Computed values

Crystal, System, Theory, Remark, Lower limit of log10 of the uptake rate on Ru(0001) over that on SnO2 (150 °C), Lower limit of log10 of the uptake rate on Ru(0001) over that on SnO2 (250 °C), Lower limit of log10 of the uptake rate on Ru(0001) over that on SnO2 (350 °C), Upper limit of log10 of the uptake rate on Ru(0001) over that on SnO2 (150 °C), Upper limit of log10 of the uptake rate on Ru(0001) over that on SnO2 (250 °C), Upper limit of log10 of the uptake rate on Ru(0001) over that on SnO2 (350 °C)
"bare Ru(0001) versus hydroxylated rutile SnO2(110), with 4.7 terminal OH and 4.7 bridging OH per nm²", "initial uptake of RuO4 with no inhibitor, under 10 Pa of precursor", transition-state theory on rev-vdW-DF2//r2SCAN+rVV10 (no better than guessing on published processes), "this method missed its lab check on sticking probabilities; first steps on ideal surfaces, not a film's selectivity; the limits are for a further step that takes 1 s or no time; this approach missed its lab check on selectivity; uptake on Ru(0001) may be too high", 14.2, 12.3, 11.0, 26.7, 24.9, 23.6